Calculated properties

We ran r2SCAN+rVV10 + transition-state theory with a kT/h prefactor on a dangling bond on an As atom bonded to two Ga and one As, near the interface of Al2O3 deposited on the As-terminated GaAs(001) surface (1.2 Å into the GaAs from interface 1, the upper As-terminated (001) face of GaAs against Al2O3, total charge 0, reaction: As• + HF → As-F + H) (remark: one path at one site in one model; the released atom ends up bonded, not free; an end point may not be fully relaxed; more than one step, with one saddle converged; not checked against measurements) and found that its log10(k_reverse [s⁻¹]) at 125 °C, incl. ZPE is 1.9 and its log10(k_reverse [s⁻¹]) at 400 °C, incl. ZPE is 6.6.

We ran r2SCAN+rVV10//rev-vdW-DF2 on the dissociation of adsorbed CH3CH2OH into adsorbed CH3CH2O and H on CH3-precovered Ru(0001) (5.9 CH3 per nm²) (surface cell area 1.02 nm²) (remark: the same calculation in rev-vdW-DF2 missed its lab check on clean surfaces' barriers; it binds differently on the clean surface) and found that its change in apparent activation energy relative to the clean surface, both measured from the gas phase is 0.43 eV.

When a surface In atom (bonded to 5 O, and to I of the adsorbate; 0.8 Å below the adsorbate-free surface's top heavy atom) beside reacted SiH2I2 (split into H2ISi (on O) and I (on In)) on C-type (bixbyite) In2O3(111) without adsorbates (surface concentration Γ = 0.56 nm⁻²) is calculated with r2SCAN ΔSCF on r2SCAN+rVV10 geometries (remark: its lab check passed, but had no case like this; other products may be lower), the In 3d5/2 CLS relative to the substrate component is -0.15 eV, the In 3d5/2 CLS in the initial-state approximation, relative to the substrate peak is -0.17 eV and the In 3d5/2 final-state shift vs. the substrate line is 0.02 eV.

When an H atom (of a hydroxyl; nearest O at 0.986 and 1.67 Å; its O has Zn at 1.93 Å (which has 4 O), Zn at 2.19 Å (5 O), In at 2.44 Å (6 O)) at interstitial H (charge -1; as a hydroxyl; nearest metals Zn at 2.5 Å, Zn at 2.6 Å, In at 2.7 Å, In at 2.8 Å and In at 2.9 Å) in indium zinc oxide (amorphous, 2 In per 1 Zn) is calculated with LAK on r2SCAN geometries (remark: such values missed their lab check, which had only other elements; a learned potential made the glass; metals trap two of the electrons, and in HSE06 such forms are almost never as stable as charge +1; includes a lasting rearrangement of the glass), the ²H NMR quadrupolar coupling parameter C_Q is 0.220 MHz and the EFG asymmetry parameter η is 0.04.

When the gas-phase ion-pair formation e⁻ + Co(CO)2(NO)(PMe3) → Co(CO)2(NO)⁻ + PMe3⁺ + e⁻ is calculated with r2SCAN-D4//ωB97X-D3(BJ) (remark: not checked against measurements), the thermodynamic threshold energy at 0 K is 7.67 eV.

We ran r2SCAN ΔSCF on r2SCAN+rVV10 geometries on a surface In atom (bonded to 3 As, and to N of the adsorbate; level with the adsorbate-free surface's top heavy atom) beside the adsorbed product of the step SiH3(NiPr2) → SiH3* + NiPr2* on InAs(110) (clean surface) (surface concentration Γ = 0.64 nm⁻²) (remark: its lab check passed, but had no case like this; the product may have lower forms) and found that its In 3d5/2 CLS relative to the substrate component is -0.25 eV, its In 3d5/2 CLS in the initial-state approximation, relative to the substrate peak is -0.51 eV and its In 3d5/2 final-state shift vs. the substrate line is 0.26 eV.

When HfNCl* → HfCl* + N* on the Hf/N-terminated HfN(100) surface is calculated with optB88-vdW//rev-vdW-DF2 (remark: this method puts whole depositions too far uphill), the surface reaction energy ΔE, each adsorbate in its own cell is 2.82 eV.

When Sn migration by the interstitial mechanism in MgO (Fm-3m) (path: the lowest for long-range travel, charge +2) is calculated with GGA-PBEsol (remark: not checked against measurements), the migration energy is 1.61 eV, the volume of migration, defined as +∂Em/∂p is 5.1 Å3, the dE_m/dε for in-plane biaxial strain, (001) plane (ε > 0 in tension, min. over orientations) is -241 meV/%, the dE_m/dε for in-plane biaxial strain, (001) plane (ε > 0 in tension, max. over orientations) is 17 meV/%, the min. dE_m/dε over orientations (uniaxial stress ∥ [110], tensile ε > 0) is -169 meV/% and the max. dE_m/dε over orientations (uniaxial stress ∥ [110], tensile ε > 0) is 8 meV/%.

We ran DD-RSH-CAM on iridium replacing indium in InAl7N8 (#8) (atomically ordered alloy) and found that its maximum stable charge state is 2 e and its q_min (lowest stable charge state) is -2 e.

When a surface Ti atom (bonded to 5 O, and to O of the adsorbate; 1.3 Å below the adsorbate-free surface's top heavy atom) beside reacted MoO2Cl2 (split into ClMoO2 (on O and Ti) and Cl (on Ti)) on clean (110) face of TiO2 in the rutile structure (surface concentration Γ = 0.87 nm⁻²) is calculated with r2SCAN ΔSCF on r2SCAN+rVV10 geometries (remark: its lab check passed, but had no case like this; other products may be lower; less sure for a transition metal in a compound), the Ti 2p3/2 CLS relative to the substrate component is 0.33 eV, the Ti 2p3/2 CLS in the initial-state approximation, relative to the substrate peak is 0.31 eV and the Ti 2p3/2 final-state shift vs. the substrate line is 0.02 eV.

We ran GGA-PBEsol on substitutional bromine in diamond cubic Si (#227) (+2 charge state with 1 unpaired e⁻) (remark: from a small supercell, whose images affect the defect strongly) and found that its separation between the bromine atom and each of its 3 nearest silicon atoms is 2.69 Å, its Br–Si bond-stretching stiffness for each of the 3 Si atoms closest to Br is 0.0 eV/Å², its distance between Br and its 4th closest Si neighbour is 2.73 Å and its bond-stretching force constant k between Br and its 4th closest Si atom is 0.2 eV/Å².

When the gas-phase ion-pair formation e⁻ + TeMe(SMe) → TeMe⁻ + SMe⁺ (rearranged) + e⁻ is calculated with CCSD(T)//ωB97X-D3(BJ) (remark: not checked against measurements), the thermodynamic threshold energy at 0 K is 8.33 eV.

When the reaction Fe* + 2 CH3COOH(g) → Fe(CH3COO)2(g) + H2(g) at the added Fe atom (originally bonded to 4 Fe) on Fe(110) with an adatom (1.44 nm² cell) is calculated with r2SCAN+rVV10 (remark: not checked against measurements; its electronic state is in doubt), the overall reaction energy per removed atom is 0.32 eV.

We ran PBEsol on HSE06 geometries on an O vacancy (charge -2; 3.4 Å into the monoclinic HfO2 from the interface; nearest its centre are Hf at 1.8 Å, Hf at 2.0 Å and Hf at 2.1 Å) in a stack of monoclinic HfO2(001) film on an amorphous SiO2 substrate (remark: atoms' shifts narrowly missed their lab check; one small model of the interface) and found that its initial-state contribution to the defect-induced O 1s binding-energy shift ΔEB of an individual atom 3.5 Å from the defect center (algebraically lower of 2 distinct shifts at that distance) is -0.48 eV, its defect-induced O 1s BE shift without final-state effects (one atom 3.5 Å from the defect center, higher signed value of the 2 site types there) is -0.39 eV and its defect-induced initial-state Hf 4f core-level shift for one atom 3.6 Å from the defect center is -0.46 eV.

When (CH3)2NNH2 adsorbed on Mo(110) precovered with 10.7 F per nm² (1.12 nm² cell) is calculated with rev-vdW-DF2 (remark: the layer rearranges into a higher form than its reference, and a lower one may exist; the layer has a lower arrangement that the search missed), the minimum adsorbate–surface N–Mo distance is 2.29 Å, the maximum C–N bond distance in the adsorbate is 1.49 Å and the internal N-N bond length of the adsorbate is 1.47 Å.

We ran r²SCAN on the In_Si point defect near the Si3N4/Si(001) interface (3.9 Å deep in Si, measured from interface 1) (remark: one site in one model; the same calculation in HSE06 missed its lab check) and found that its thermodynamic charge-state transition energy (+1/-1) from the top of the silicon valence band is 0.03 eV.

When a surface Hf atom (bonded to 6 O, and to O of the adsorbate; 1.2 Å below the adsorbate-free surface's top heavy atom) beside adsorbed atomic O on bare monoclinic HfO2(001) (coverage 0.95 per nm²) is calculated with PBEsol ΔSCF on r2SCAN+rVV10 geometries (remark: its lab check passed, but had no case like this; the surface is metastable, as it has a lower form; less sure for a transition metal in a compound), the Hf 4f7/2 CLS relative to the substrate component is -0.02 eV.

When the reaction H* + H* → H2(g) (recombinative desorption) at two top atoms that face each other across a trough (Si-H and Ge-H) on hydrogen-passivated silicon (110) surface (1.25 nm² surface cell) is calculated with r2SCAN+rVV10 (remark: not checked against measurements), the ΔE_rxn (separated products) is 2.01 eV, the reaction energy with products still adsorbed is 1.99 eV and the desorption energy of the gaseous product is 0.02 eV.

We ran r²SCAN on a Zn atom (bonded to 4 O; 3.40 Å from the defect) at an O vacancy (charge +2; the missing O was bonded to 2 In and 2 Zn; nearest metals Zn at 2.3 Å, In at 2.3 Å, In at 2.3 Å, Zn at 2.8 Å and Zn at 3.2 Å) in amorphous In-Ga-Zn oxide (In:Ga:Zn = 1:1:2) (remark: such values missed their lab check; a learned potential made the glass) and found that its C_Q(⁶⁷Zn) is 28.2 MHz and its EFG asymmetry parameter η is 0.57.

We ran HSE06-D3(BJ)//r2SCAN+rVV10 on the reaction O-Hf(NEt2)3* + H → O-Hf(NEt2)2* + HNEt2 (ligand's removal by a hydrogen atom; following O-H* + Hf(NEt2)4 → O-Hf(NEt2)3* + HNEt2; the grafted Hf is bonded to one O and one OH of the surface) on α-cristobalite SiO2(101) terminated by 4.9 non-geminal single silanol groups per nm² (1.63 nm² surface cell) (remark: not checked against measurements; the surface has already gained unpaired spins) and found that its adsorption energy before reaction (negative if bound) is -0.36 eV.

We ran ωB97M-V/SMD//B3LYP-D4 on the reaction H2O + Sn(OH)(CH3)2(OSn(OH)2(CH3)) → Sn(OH)2(CH3)2 + Sn(OH)3(CH3) in aqueous solution (1 M in pure H2O, no dissociation, no explicit solvent waters) (remark: checked against only a few measurements) and found that its reaction Gibbs energy ΔrG at 25 °C is -6.6 kJ mol⁻¹ and its electronic reaction energy is 23.7 kJ mol⁻¹.

When an O vacancy in amorphous In-Si-Zn oxide (In:Si:Zn = 3:1:2) (mean over sites) is calculated with DD-PBE0 (remark: a learned potential made the glass; not checked against measurements; leaves out sites that trap nothing, so probably too deep for the whole film; some of its traps are shallow in r2SCAN, and may ionise in a larger cell), the transition level ε(2+/0) measured down from the CBM is 0.20 eV, the +2/0 defect level depth below the conduction band edge (positive = below EC), after any hop to a lower-energy site in each charge state is 0.16 eV and the depth of the +2/0 charge-transition level below the conduction-band minimum, same site for both charge states is 0.42 eV.

When an ordered monolayer of the carboxylic acid C12H24O3 (R-COOH → RCOO* + H*, R = 11-hydroxyundecyl, H* on a surface anion) on rutile SnO2, clean (110) surface (coverage 2.33 molecules nm⁻², 1 per surface cell) is calculated with rev-vdW-DF2 (remark: sensitive to the slab's thickness), the n(gauche) for the tail bonds is 0 per cell, the mean number of adsorbate–substrate bonds is 2 per molecule and the average O–Sn bond length (molecule–surface) is 2.17 Å.

We ran LDA on PBEsol geometries on random substitution of aluminum by titanium in IrAl (#221) (Al-site fraction 24%, overall site fraction 11.8/100) (remark: a cell changed shape, which a film might not allow) and found that its electronic density of states at the Fermi energy, N(EF) is 0.27 states/(eV atom).

When an O atom (bonded to 3 In and 1 Zn; to 3 In without the defect; 3.90 Å from the defect) at interstitial H (charge +1; as a hydroxyl; nearest metals Zn at 2.3 Å, Zn at 2.5 Å, In at 2.6 Å, In at 2.8 Å and In at 2.8 Å) in amorphous In-Ga-Zn-O (In:Ga:Zn = 3:1:1) is calculated with HSE06 on r2SCAN geometries (remark: such values missed their lab check; a learned potential made the glass; includes a lasting rearrangement of the glass), the ¹⁷O quadrupolar coupling constant C_Q is 2.28 MHz.

We ran HSE06 on r2SCAN geometries on an O atom (bonded to 4 Zn; 2.71 Å from the defect) at an O vacancy (charge 0; the missing O was bonded to 1 Ga and 3 Zn; nearest metals Ga at 1.6 Å, Zn at 1.7 Å, Zn at 2.6 Å, Zn at 2.8 Å and Ga at 3.2 Å) in amorphous Ga-Zn oxide (Ga:Zn = 1:5) (remark: such values missed their lab check; a learned potential made the glass; the sign means little, as η is near 1) and found that its ¹⁷O quadrupolar coupling constant C_Q is 3.10 MHz.

We ran RPBE//r2SCAN+rVV10 on the reconstructed clean β-Si3N4(0001) surface after adsorption of 9.3 Cl/nm² (1.50 nm² surface cell) (remark: a rebuilt layer, which a real surface needn't reach) and found that its change in the vacuum level from the unmodified surface, with potentials aligned deep in the slab is 0.47 eV.

When gaseous Sn(acac) (name: (acetylacetonato)tin) is calculated with G0W0@ωB97X-D3(BJ)//ωB97X-D3(BJ) (remark: not checked against measurements), the vertical ionization energy from occupied level 1 (counted from the HOMO, degenerate levels as one) is 5.9 eV, the vertical ionization energy from occupied level 2 (counted from the HOMO, degenerate levels as one) is 9.2 eV, the vertical ionization energy from occupied level 3 (counted from the HOMO, degenerate levels as one) is 9.8 eV, the vertical ionization energy from occupied level 4 (counted from the HOMO, degenerate levels as one) is 10.3 eV, the vertical ionization energy from occupied level 5 (counted from the HOMO, degenerate levels as one) is 10.4 eV and the vertical ionization energy from occupied level 6 (counted from the HOMO, degenerate levels as one) is 12.2 eV.

When silver replacing aluminum in zinc-blende AlSb is calculated with DD-RSH-CAM (remark: this charge state isn't settled), the shortest Ag–Sb bond length, q = +1 is 2.69 Å and the off-center displacement of Ag (charge state +1) is 0.01 Å.

We ran r²SCAN on iron replacing lanthanum in hexagonal La2O3 (#164) (net spin moment: 7 μB for charge +2, 6 μB for charge +1) (remark: the spin is unsure; one vibration describes it poorly; such values missed their lab check) and found that its effective phonon frequency ħΩ for charge state +2 in the +2/+1 configuration coordinate diagram is 15 meV, its Huang–Rhys factor S for relaxation in charge state +1 from the geometry of charge state +2 is 36, its effective phonon frequency ħΩ for charge state +1 in the +2/+1 configuration coordinate diagram is 18 meV and its FWHM at 0 K of the luminescence from electron capture by a centre of charge +2 is 0.35 eV.

We ran r2SCAN with HSE06 band edges on tungsten replacing gallium in luzonite-type Ga3AlAs4 (ordered alloy, elemental reference states for all atomic chemical potentials) (remark: not checked against measurements) and found that its defect formation energy E^f for a mid-gap Fermi level is 3.47 eV and its q minimizing the formation energy E_f(q) at EF = Eg/2 above the VBM is 1 e.

When manganese replacing gallium in monoclinic Ga2O3 (octahedral Ga site, charge state +1, 3 unpaired electrons, no free-carrier scattering, 1×10²⁰ cm⁻³, direction-averaged) is calculated with r2SCAN + T-matrix and Boltzmann transport (remark: this method missed its lab check on dopants that give free carriers; the defect's scattering is probably a little low; leaves out scattering by the defect's spin or reorientation), the thermal conductivity (lattice part, 200 K) is 29.4 W/(m K), the thermal conductivity (lattice part, 400 K) is 12.9 W/(m K) and the thermal conductivity (lattice part, 600 K) is 8.39 W/(m K).